First-principles data

OH-terminated amorphous SiO2 (4.1 OH nm⁻²), band of the O-H stretch of hydrogen-bonded OH bonded to Si (one mode per cell) at the reacting site after the step O-H* + O-HfBr3* → (O)2HfBr2* + HBr (earlier: HfBr4 binds at O-H and loses Br as HBr), supercell cross-section 1.5 nm² / rev-vdW-DF2 (remark: such values missed their lab check in r2SCAN+rVV10; one small patch, and a learned potential made the glass; the product may have lower forms) / harmonic vibrational wavenumber ν̃: 3406 cm^-1